* a-In–Ga–Zn–O with cation ratio In:Ga:Zn = 1:1:2, O atom (neighbours Zn at 1.91 Å (which has 3 O), Zn at 1.94 Å (4 O), Zn at 2.01 Å (4 O), Zn at 2.14 Å (4 O); 3.49 Å from the defect) at an O vacancy holding one H (charge 0; as H on metal; the missing O was bonded to 2 In and 2 Zn; nearest metals In at 2.0 Å, Zn at 2.1 Å, In at 2.2 Å, Zn at 2.2 Å and Zn at 3.5 Å): LAK on r²SCAN geometries (remark: not checked against measurements; a learned potential made the glass; this form is never the stable one in HSE06) ¹⁷O a_iso -25.0 MHz, principal ¹⁷O hyperfine coupling constant of smallest magnitude -18.1 MHz, ¹⁷O HFC tensor principal value of intermediate magnitude -18.2 MHz, ¹⁷O HFC tensor principal value of greatest magnitude -38.7 MHz
* a-In–Ga–Zn–O with cation ratio In:Ga:Zn = 2:3:1, O atom (neighbours Ga at 2.05 Å (which has 5 O), In at 2.14 Å (5 O), In at 2.16 Å (6 O), In at 2.25 Å (4 O); 5.12 Å from the defect) at an O vacancy with one H 6.0 Å away (charge 0; as H on metal; the missing O was bonded to 1 In and 2 Ga; the metals nearest to the vacant site are In at 2.0 Å, Zn at 2.2 Å, Ga at 2.5 Å, Ga at 3.0 Å and In at 3.1 Å): r2SCAN meta-GGA (remark: not checked against measurements; a learned potential made the glass; this form is never the stable one in HSE06) ¹⁷O a_iso -68.3 MHz, principal ¹⁷O hyperfine coupling constant of smallest magnitude -56.3 MHz, ¹⁷O HFC tensor principal value of intermediate magnitude -56.5 MHz, ¹⁷O HFC tensor principal value of greatest magnitude -92.2 MHz
* amorphous Ga-Zn oxide (Ga:Zn = 2:1), O atom (neighbours Ga at 1.80 Å (which has 4 O), Ga at 1.85 Å (4 O), Zn at 1.97 Å (4 O); 2.37 Å from the defect) at an O vacancy (charge +1; the missing O was bonded to 2 Ga and 1 Zn; nearest metals Ga at 1.7 Å, Zn at 2.3 Å, Ga at 3.1 Å, Ga at 3.3 Å and Ga at 3.4 Å): r2SCAN meta-GGA (remark: not checked against measurements; a learned potential made the glass; it may ionize in a larger cell; this form is never the stable one in HSE06) ¹⁷O a_iso -96.0 MHz, principal ¹⁷O hyperfine coupling constant of smallest magnitude -85.0 MHz, ¹⁷O HFC tensor principal value of intermediate magnitude -86.0 MHz, ¹⁷O HFC tensor principal value of greatest magnitude -118 MHz
* a-In–Ga–Zn–O with cation ratio In:Ga:Zn = 3:1:1, O atom (neighbours Ga at 1.85 Å (which has 5 O), Zn at 2.06 Å (5 O), In at 2.11 Å (4 O), In at 2.20 Å (6 O); 3.53 Å from the defect) at an O vacancy holding one H (charge 0; as H on metal; the missing O was bonded to 3 In; nearest metals In at 2.0 Å, In at 2.1 Å, In at 2.1 Å, Ga at 3.5 Å and In at 3.8 Å): r2SCAN meta-GGA (remark: not checked against measurements; a learned potential made the glass; it may ionize in a larger cell; this form is never the stable one in HSE06) ¹⁷O a_iso -101 MHz, principal ¹⁷O hyperfine coupling constant of smallest magnitude -87.0 MHz, ¹⁷O HFC tensor principal value of intermediate magnitude -88.0 MHz, ¹⁷O HFC tensor principal value of greatest magnitude -129 MHz
* a-In–Ga–Zn–O with cation ratio In:Ga:Zn = 1:1:4, O atom (neighbours Zn at 1.91 Å (which has 4 O), Zn at 1.93 Å (3 O), Zn at 2.16 Å (4 O), In at 2.22 Å (6 O); 2.67 Å from the defect) at an O vacancy with one H 2.3 Å away (charge 0; as H on metal; the missing O was bonded to 1 In and 3 Zn; the metals nearest to the vacant site are Zn at 1.7 Å, Zn at 1.8 Å, Zn at 1.8 Å, In at 2.3 Å and Ga at 3.6 Å): LAK on r²SCAN geometries (remark: not checked against measurements; a learned potential made the glass; it may ionize in a larger cell; this form is never the stable one in HSE06) ¹⁷O a_iso -15.6 MHz, principal ¹⁷O hyperfine coupling constant of smallest magnitude -7.4 MHz, ¹⁷O HFC tensor principal value of intermediate magnitude -7.7 MHz, ¹⁷O HFC tensor principal value of greatest magnitude -31.6 MHz
* a-In–Ga–Zn–O with cation ratio In:Ga:Zn = 3:2:1, O atom (neighbours Ga at 1.87 Å (which has 3 O), In at 2.14 Å (5 O), In at 2.28 Å (6 O), In at 2.49 Å (5 O); 2.58 Å from the defect) at an O vacancy with one H 3.4 Å away (charge 0; as H on metal; the missing O was bonded to 2 In and 2 Ga; the metals nearest to the vacant site are Ga at 1.9 Å, In at 2.0 Å, Zn at 2.2 Å, Ga at 2.9 Å and Zn at 3.7 Å): r2SCAN meta-GGA (remark: not checked against measurements; a learned potential made the glass; this form is never the stable one in HSE06) ¹⁷O a_iso -70.0 MHz, principal ¹⁷O hyperfine coupling constant of smallest magnitude -45.0 MHz, ¹⁷O HFC tensor principal value of intermediate magnitude -46.0 MHz, ¹⁷O HFC tensor principal value of greatest magnitude -119 MHz
* amorphous Ga-Zn oxide (Ga:Zn = 1:5), O atom (neighbours Ga at 1.83 Å (which has 3 O), Zn at 1.95 Å (4 O), Zn at 1.99 Å (4 O); 2.48 Å from the defect) at an O vacancy holding one H (charge 0; as H on metal; the missing O was bonded to 1 Ga and 2 Zn; nearest metals Zn at 1.8 Å, Zn at 2.1 Å, Zn at 2.7 Å, Ga at 2.7 Å and Zn at 2.8 Å): LAK on r²SCAN geometries (remark: not checked against measurements; a learned potential made the glass; this form is never the stable one in HSE06) ¹⁷O a_iso -88.0 MHz, principal ¹⁷O hyperfine coupling constant of smallest magnitude -66.0 MHz, ¹⁷O HFC tensor principal value of intermediate magnitude -67.0 MHz, ¹⁷O HFC tensor principal value of greatest magnitude -132 MHz
* amorphous ternary oxide containing indium and zinc in a mole ratio of 2 to 1, O atom (neighbours Zn at 1.92 Å (which has 3 O), In at 2.14 Å (6 O), In at 2.16 Å (4 O), Zn at 2.16 Å (4 O); 2.55 Å from the defect) at an O vacancy with one H 2.6 Å away (charge 0; as H on metal; the missing O was bonded to 3 In and 1 Zn; the metals nearest to the vacant site are In at 1.8 Å, Zn at 1.9 Å, In at 2.2 Å, In at 2.7 Å and In at 3.4 Å): HSE06 on r²SCAN geometries (remark: not checked against measurements; a learned potential made the glass; the structure isn't a minimum in HSE06; it may ionize in a larger cell; this form is never the stable one in HSE06) ¹⁷O a_iso -38.3 MHz, principal ¹⁷O hyperfine coupling constant of smallest magnitude -29.6 MHz, ¹⁷O HFC tensor principal value of intermediate magnitude -29.8 MHz, ¹⁷O HFC tensor principal value of greatest magnitude -55.6 MHz
* amorphous In-Ga oxide (In:Ga = 3:1), O atom (neighbours Ga at 1.83 Å (which has 3 O), In at 2.13 Å (5 O), In at 2.13 Å (6 O); 2.98 Å from the defect) at an O vacancy with one H 3.9 Å away (charge 0; as H on metal; the missing O was bonded to 1 In and 2 Ga; the metals nearest to the vacant site are Ga at 1.4 Å, In at 2.2 Å, In at 2.5 Å, In at 2.6 Å and In at 3.6 Å): r2SCAN meta-GGA (remark: not checked against measurements; a learned potential made the glass; this form is never the stable one in HSE06) ¹⁷O a_iso -39.0 MHz, principal ¹⁷O hyperfine coupling constant of smallest magnitude -27.1 MHz, ¹⁷O HFC tensor principal value of intermediate magnitude -27.6 MHz, ¹⁷O HFC tensor principal value of greatest magnitude -62.3 MHz
* amorphous InGaZnO4 of low density (5.53 g/cm³), O atom (neighbours Ga at 1.85 Å (which has 5 O), In at 2.10 Å (4 O), In at 2.11 Å (5 O); 2.75 Å from the defect) at an O vacancy holding one H (charge 0; as H on metal; the missing O was bonded to 2 In and 1 Ga; nearest metals In at 1.7 Å, In at 2.1 Å, Ga at 2.9 Å, Zn at 3.0 Å and Ga at 3.1 Å): LAK on r²SCAN geometries (remark: not checked against measurements; a learned potential made the glass; it may ionize in a larger cell; this form is never the stable one in HSE06) ¹⁷O a_iso -50.6 MHz, principal ¹⁷O hyperfine coupling constant of smallest magnitude -40.1 MHz, ¹⁷O HFC tensor principal value of intermediate magnitude -40.4 MHz, ¹⁷O HFC tensor principal value of greatest magnitude -71.3 MHz
* amorphous ternary oxide containing gallium and zinc in a mole ratio of 1 to 2, O atom (neighbours Zn at 1.92 Å (which has 4 O), Zn at 1.97 Å (3 O), Zn at 1.99 Å (4 O), Zn at 2.01 Å (4 O); 3.24 Å from the defect) at an O vacancy holding one H (charge 0; as H on metal; the missing O was bonded to 1 Ga and 3 Zn; nearest metals Ga at 1.7 Å, Zn at 2.0 Å, Zn at 2.8 Å, Zn at 3.1 Å and Ga at 3.5 Å): HSE06 on r²SCAN geometries (remark: not checked against measurements; a learned potential made the glass; the structure isn't a minimum in HSE06; it may ionize in a larger cell; this form is never the stable one in HSE06) ¹⁷O a_iso -75.2 MHz, principal ¹⁷O hyperfine coupling constant of smallest magnitude -69.8 MHz, ¹⁷O HFC tensor principal value of intermediate magnitude -70.5 MHz, ¹⁷O HFC tensor principal value of greatest magnitude -85.2 MHz